Simulation summary

TiSe$_2$ in P6$_3$mc, at 4 GPa; GFN1-xTB (tight binding); D(E) averaged from about 0.2 eV below to about 0.2 eV above E$_F$ 2.039 states/eV per atom
Mn$_6$ZnSn in Pm, at 8 GPa; EV93; D(E) averaged from about 0.2 eV below to about 0.2 eV above E$_F$ 0.873 states/eV per atom; near-E$_F$ spin polarization -15.22 %; largest single-site spin moment (m$_{max}$) 2.502 μ_B
Co$_3$GaAl$_2$In in C2/m, -4.5% biaxial strain in the (001) plane, other dimensions held; DFT (PBEsol); D(E) averaged from about 0.2 eV below to about 0.2 eV above E$_F$ 0.531 states/eV per atom; near-E$_F$ spin polarization -1.83 %; largest single-site spin moment (m$_{max}$) 0.246 μ_B; average in-plane stress (tensile positive) -22.16 GPa
cubic perovskite BaNbO$_3$ in Pm$\bar{3}$m, +2% biaxial strain in the (110) plane; DFT (PBEsol); D(E) averaged from about 0.2 eV below to about 0.2 eV above E$_F$ 0.252 states/eV per atom; strain energy E$_s$ 9.833 meV per atom; average in-plane stress (tensile positive) 6.021 GPa
Co2NiPd in P21/m; DFT (r2SCAN); D(E) averaged from about 0.2 eV below to about 0.2 eV above E$_F$ 0.971 states/eV per atom; near-E$_F$ spin polarization -72.92 %; largest single-site spin moment (m$_{max}$) 2.043 μ_B
C15 UAl$_2$; DFT (PBEsol); D(E) averaged from about 0.2 eV below to about 0.2 eV above E$_F$ 1.769 states/eV per atom; near-E$_F$ spin polarization 32.94 %; largest single-site spin moment (m$_{max}$) 1.899 μ_B
Sr$_3$Si$_2$SnGe in Imm2; DFT (r2SCAN); D(E) averaged from about 0.2 eV below to about 0.2 eV above E$_F$ 0.506 states/eV per atom
Pd$_3$Zn$_2$In in P4/mmm; r²SCAN-L; D(E) averaged from about 0.2 eV below to about 0.2 eV above E$_F$ 0.376 states/eV per atom
Sc$_5$PdGe$_4$ in P4/mmm; r²SCAN+SOC (remark: doubtful: the average over energy may be far from the value at the Fermi level itself, and can even change the other way); D(E) averaged from about 0.2 eV below to about 0.2 eV above E$_F$ 0.721 states/eV per atom
Fe$_2$PdAlC in P4/mmm; DFT (PBEsol); D(E) averaged from about 0.2 eV below to about 0.2 eV above E$_F$ 0.762 states/eV per atom; near-E$_F$ spin polarization -44.90 %; largest single-site spin moment (m$_{max}$) 1.324 μ_B; magnetocrystalline anisotropy per atom (positive favours an easy axis over an easy plane) -0.045 meV per atom; uniaxial magnetocrystalline anisotropy constant K$_u$ (positive for easy axis) -0.630 MJ/m³; local orbital moment on the most magnetic species 0.022 μ_B
AuAg in P2$_1$/m; hybrid DFT (HSE06); D(E) averaged from about 0.2 eV below to about 0.2 eV above E$_F$ 0.240 states/eV per atom; mean magnitude of the group velocity on the Fermi surface 12.79 10⁵ m/s
PdCo$_2$PtGe$_2$ in P3m1; hybrid DFT (HSE06); D(E) averaged from about 0.2 eV below to about 0.2 eV above E$_F$ 0.469 states/eV per atom
MgAg5Al4 in P4/mmm, on the lattice of MgPd5Al4; r²SCAN-L; D(E) averaged from about 0.2 eV below to about 0.2 eV above E$_F$ 0.229 states/eV per atom
MnTiSb$_2$ in P$\bar{3}$m1; hybrid DFT (HSE06); D(E) averaged from about 0.2 eV below to about 0.2 eV above E$_F$ 0.228 states/eV per atom; near-E$_F$ spin polarization -15.90 %; shear modulus (VRH average) 42.09 GPa; Young's modulus E in the Hill approximation 105.0 GPa; elastic constant C$_{11}$ 112.1 GPa; elastic constant C$_{12}$ 47.93 GPa
Zr$_2$TaTe$_6$ in C2/m; DFT-LDA; D(E) averaged from about 0.2 eV below to about 0.2 eV above E$_F$ 0.481 states/eV per atom
Ta$_5$W$_3$ in P4/mmm, -0.8% uniaxial strain along [001]; DFT (r2SCAN); D(E) averaged from about 0.2 eV below to about 0.2 eV above E$_F$ 0.884 states/eV per atom; strain energy E$_s$ 0.700 meV per atom; stress along the uniaxial loading direction (positive for tension) -1.588 GPa